Crystal	Symmetry	System	Functional	Remark	Result	observed
YWN3	C2/c, monoclinic	(001) surface, 8.7 Å thin film	hybrid DFT (HSE06)	-	electron affinity 3.60 eV	-
MgSc2MoO6	R3, rhombohedral	-	DFT (r2SCAN)	-	lattice constant a 5.248 Å; lattice constant c 14.19 Å	-
Sb2AsSe2	C2/m	sheet, 1 layer	r2SCAN+D3(BJ)	-	formation energy -0.04 eV/atom	-
MnPd2Ga	P4/mmm, tetragonal	-	DFT (PBEsol)	-	lattice constant a 3.967 Å; lattice constant c 3.611 Å	-
SrCu2Al3	P6/mmm, hexagonal	-	DFT (r2SCAN)	-	calculated band gap 0.00 eV	-
CoPtAl2	P21, monoclinic	-	DFT (r2SCAN)	-	volume 13.5 Å³/atom	-
Rb2Co2NiS4	Fmmm, orthorhombic	(110) surface, 4.9 Å thin film	hybrid DFT (HSE06)	doubtful: it includes the strain energy of another functional's geometry	surface energy 0.57 J/m2	-
Pd5Sn2	Ibam	-	PET-OMAD-S (machine-learned potential)	without LO-TO splitting	highest zone-center phonon 227 cm-1	-
HgZnSe2	-	thin film exposing the (100) face, t_film ≈ 11 Å, surface ∥ parent {10-10}_hex, Te replacing the outermost Se	DFT (r2SCAN)	-	electron affinity 4.24 eV	-
Ta6W5Al	Immm	(001) surface, 6.8 Å film	DFT (PBEsol)	-	calculated band gap 0.00 eV	-
InBiS	C2/m	-	rVV10	-	formation energy -0.37 eV/atom	-
1T-TiS2	P-3m1	-	hybrid DFT (HSE06)	-	calculated widest gap near the Fermi level 0.613 eV; calculated gap between filled and empty levels 0.613 eV	band gap 0.3 eV (CdI2 type, single crystal)
Y4Ag	I4/mmm, tetragonal	-	DFT (PBEsol)	-	lowest optical phonon at the zone centre (negative if imaginary) 70.19 cm⁻¹	-
MgSc4Ir2Cu	R-3m, rhombohedral	neutral vacancy on the iridium sublattice (V_Ir), 32-atom simulation cell, with respect to the elemental phases	DFT (PBEsol)	-	formation energy 3.15 eV	-
Sn2SSe	Pmc21, orthorhombic	-	r2SCAN+rVV10	-	volume 26.1 Å³/atom	-
Y3Au2Ag3	P-62m, hexagonal	-	WC	doubtful: it includes the strain energy of another functional's geometry	formation energy -0.55 eV/atom	-
CaRuBi2O8	P2/m, monoclinic	neutral vacancy on the oxygen sublattice (V_O) (site 1 of 3), 24 atoms per supercell	DFT (PBEsol)	-	mean outward shift of the defect site's first shell of neighbours 0.132 Å; largest shift of a host atom 0.914 Å	-
Ag2MnI4	P-42m	Cu substituting for Mn, 1 in 4	PBEsol+DMFT	-	largest lasting moment of a d shell in the paramagnet 4.845 μB; largest instantaneous moment of a d shell 4.861 μB	-
MnFe6Ni7	P4/mmm	-	PBEsol+DMFT	-	largest lasting moment of a d shell in the paramagnet 2.355 μB; largest instantaneous moment of a d shell 2.882 μB	-
Au3Sb2	P21/c, monoclinic	gallium replacing gold (Ga_Au) (6-fold site), 1-in-18 replacement	hybrid DFT (HSE06)	-	substitution energy -0.45 eV	-
CuZn8	I4/mmm	(110) surface, 11.4 Å film	HSE12s	-	calculated band gap 0.00 eV	-
1T-NbS2	P-3m1	Zn substituting for Nb, 1 in 9	r2SCAN+rVV10	-	substitution energy 2.60 eV	-
VCr2	Cmcm, orthorhombic	(010) surface, 18.2 Å thin film	DFT (r2SCAN)	-	density of states within about 0.2 eV of the Fermi level 0.655 states/eV per atom	-
AuBiTe3	Cmc21, orthorhombic	-	DFT (PBEsol)	-	formation energy -0.02 eV/atom	-
CaAsSe3	P1, triclinic	carbon replacing arsenic (C_As) (site 1 of 2), 1-in-6 replacement	DFT (r2SCAN)	doubtful: it includes the strain energy of another functional's geometry	substitution energy 3.09 eV	-
MgCu5	P6/mmm	neutral Cu vacancy (8-fold site), 36-atom cell	HSE12s	-	density of states within about 0.4 eV of the Fermi level 0.267 states/eV per atom	-
Cd4ZnS5	R3m, rhombohedral	(11-20) surface, 8.1 Å thin film	r2SCAN+D4+SOC	doubtful: it includes the strain energy of another functional's geometry	surface energy 0.52 J/m2	-
Sc3Se	Cmcm	(001) surface, 12.7 Å film	DFT-LDA	doubtful: it includes the strain energy of another functional's geometry	surface energy 1.64 J/m2	-
Hf6Zr2Mn	P-62m, hexagonal	neutral hafnium on the zirconium site (Hf_Zr), 27 atoms per supercell	DFT (r2SCAN)	-	mean outward shift of the defect site's first shell of neighbours -0.011 Å; largest shift of a host atom 0.013 Å	-
Mg2CdZnS4	Cm, monoclinic	-	DFT (PBEsol)	-	lowest optical phonon at the zone centre (negative if imaginary) 54.85 cm⁻¹; mean electronic relative permittivity 5.060; long-wavelength refractive index (mean over directions) 2.249	-
Cr4Al	-	thin film exposing the (110) face, film thickness ~9 Å, {310}-oriented with respect to the parent cubic axes, V in place of the outermost Cr	DFT (PBEsol)	-	mean distance to the nearest neighbour 2.362 Å; height between the outermost atoms 8.316 Å; distance from a replaced site to the nearest atom of the rest of the film 2.215 Å	-
LuBiO4	C2/c, monoclinic	neutral vacancy on the lutetium sublattice (V_Lu), 24-atom simulation cell, with respect to the elemental phases	AM05	doubtful: it includes the strain energy of another functional's geometry	formation energy 15.00 eV	-